Simulation summary

Compound  Space group  Case  Functional  Average distance from each atom to its closest neighbor [Å]  Film thickness t from the outermost nuclear positions [Å]  min. internuclear distance [Å]
monoclinic V<sub>7</sub>W<sub>2</sub>Mo<sub>2</sub>(001)  No. 12  5.7 Å slab  DFT (r2SCAN)  2.423  4.594  2.313
Co2Ni3Cu  P-3m1  (0001) surface, 12.1 Å film  DFT (r2SCAN)  2.445  10.29  2.430
cubic IrAsTe(001)  No. 198  15.4 Å slab  hybrid DFT (HSE06)  2.496  13.91  2.382
La2Ru2Ga2C  C2/m  (100) surface, 12.9 Å film  DFT (r2SCAN)  2.290  11.65  1.814
Y3As2Bi  P-3m1  (10-10) surface, 3.6 Å film  DFT (r2SCAN)  2.707  3.345  2.598
tetragonal Fe<sub>2</sub>Ir<sub>3</sub>Zn(101)  No. 123  10.4 Å slab  DFT (PBEsol)  2.512  9.167  2.384
tetragonal FrAuI<sub>2</sub>Cl(100)  No. 139  8.1 Å slab  hybrid DFT (HSE06)  2.764  8.059  2.284
cubic MgScIrNi(110)  No. 216  11.0 Å slab  DFT (r2SCAN)  2.624  9.184  2.507